Simulation summary

Calculations on VAlB (space group Cmcm) with r²SCAN yield a reflectance (450 nm) of 49 %, a reflectance (550 nm) of 51 %, a reflectance (633 nm) of 51 % and a reflectance (650 nm) of 51 %.
Calculations on La3AlSe2 (space group Immm) with r2SCAN+rVV10 yield a reflectance (450 nm) of 29 %, a reflectance (550 nm) of 36 %, a reflectance (633 nm) of 41 % and a reflectance (650 nm) of 42 %.
Calculations on Ca3Rh2P3 (space group Cmcm) with r²SCAN yield a reflectance (450 nm) of 35 %, a reflectance (550 nm) of 37 %, a reflectance (633 nm) of 43 % and a reflectance (650 nm) of 44 %.
With r²SCAN, we obtain for PdGe2 (space group Pnnm) a reflectance (450 nm) of 57 %, a reflectance (550 nm) of 54 %, a reflectance (633 nm) of 49 % and a reflectance (650 nm) of 49 %.
With r2SCAN+rVV10, we obtain for YInBi (space group I4/mmm) a reflectance (450 nm) of 50 %, a reflectance (550 nm) of 51 %, a reflectance (633 nm) of 60 % and a reflectance (650 nm) of 60 %.
With r²SCAN, we obtain for Ta2V4C3P3 (space group C2/c) a reflectance (450 nm) of 47 %, a reflectance (550 nm) of 51 %, a reflectance (633 nm) of 52 % and a reflectance (650 nm) of 53 %.
Calculations on KTcP (space group P4/nmm) with r2SCAN+rVV10 yield a reflectance (450 nm) of 25 %, a reflectance (550 nm) of 24 %, a reflectance (633 nm) of 27 % and a reflectance (650 nm) of 28 %.
Calculations on MoB (space group I41/amd) with r²SCAN yield a reflectance (450 nm) of 54 %, a reflectance (550 nm) of 65 %, a reflectance (633 nm) of 66 % and a reflectance (650 nm) of 65 %.
With r²SCAN, we obtain for Ni4Ge3Te (space group Pmm2) a reflectance (450 nm) of 42 %, a reflectance (550 nm) of 55 %, a reflectance (633 nm) of 61 % and a reflectance (650 nm) of 61 %.
Calculations on MgIr (space group Cmmm) with r²SCAN yield a reflectance (450 nm) of 52 %, a reflectance (550 nm) of 55 %, a reflectance (633 nm) of 59 % and a reflectance (650 nm) of 59 %.
With r²SCAN, we obtain for Pd2Pt9Zn (space group P4/mmm) a reflectance (450 nm) of 68 %, a reflectance (550 nm) of 76 %, a reflectance (633 nm) of 77 % and a reflectance (650 nm) of 77 %.
Calculations on Ca2MgZn4Al3 (space group P-4m2) with r²SCAN yield a reflectance (450 nm) of 55 %, a reflectance (550 nm) of 58 %, a reflectance (633 nm) of 54 % and a reflectance (650 nm) of 55 %.